cubic ordered Zr0.75Hf0.25O2 in P-43m by PBEsol+U (remark: doubtful) -> hole mass (harmonic mean over directions) 2.542 m_e
orthorhombic ordered Hf0.25Ti0.75O2 in Immm, -0.75% uniaxial strain parallel to [010] by r2SCAN -> hole mass (harmonic mean over directions) 2.341 m_e
monoclinic CdBiO2Cl in P2_1/m, +1% uniaxial strain parallel to [001] by PBE+D3(BJ) (remark: doubtful) -> hole mass (harmonic mean over directions) 2.027 m_e
rhombohedral InAlO3 in R3m, fixed GaAlO3 cell by rSCAN -> hole mass (harmonic mean over directions) 4.420 m_e
HfSnO4 in Pmma by r2SCAN -> hole mass (harmonic mean over directions) 4.022 m_e
cubic CaZnRh4O8 in F-43m by PBE -> hole mass (harmonic mean over directions) 3.810 m_e
trigonal ordered GaP0.5As0.5 in P3m1, under biaxial strain of +4.5% in the (0001) plane by PBEsol (remark: doubtful: the gap is so narrow that the bands may be inverted) -> hole mass (harmonic mean over directions) 0.188 m_e
spinel ZnSc2O4 by PBEsol -> hole mass (harmonic mean over directions) 0.922 m_e, shear modulus (Hill average) 75.98 GPa, Young's modulus (Hill average) 197.1 GPa, elastic constant C11 240.2 GPa, elastic constant C12 122.5 GPa